DFT results

r2SCAN+rVV10 gives the etch step (*O)3ZrF + HF(g) + H2O(g) → (*O)2ZrF2···*OH + H2O(g) (HF adding across the Zr-O back bond, with H2O as the proton's relay; Zr in place of the reacting Si atom) on α-cristobalite SiO2(101) slab terminated by 4.9 single Si–OH groups per nm² of surface (simulation box with 1.63 nm² in-plane area) an energy of the highest occupied state of the initial slab, referenced to vacuum of -8.23 eV, a slab LUMO energy vs. vacuum before the reaction step of -1.77 eV, a slab HOMO energy vs. vacuum after reaction, with any gas-phase product removed of -8.34 eV and a vacuum-aligned lowest unoccupied level of the product slab, free of gaseous products of -2.40 eV.
r2SCAN+rVV10 gives Si(111):H, one H on each top Si atom, after substituting Br for 2.6 H per nm² (periodic surface cell, 1.15 nm² in area) (remark: this method missed its lab check on level shifts) a highest occupied state of the slab relative to the vacuum level of -5.43 eV and a lowest empty electronic level of the slab, measured from vacuum of -4.14 eV.
r2SCAN+rVV10 predicts that the etch step (*N)2(*NH)SiF + H2O(g) → (*N)2SiF(OH)···*NH2 (H2O adding across the Si-N back bond (to *NH); biaxially strained by -4%) on β-Si3N4(0001) with 6.0 NH2 and 6.0 NH per nm² (1.38 nm² cell) has an energy of the highest occupied state of the initial slab, referenced to vacuum of -4.30 eV, a slab LUMO energy vs. vacuum before the reaction step of -0.59 eV and a transition-state shift in the cell's outward dipole moment, referenced to the surface before the step of -0.03 e Å.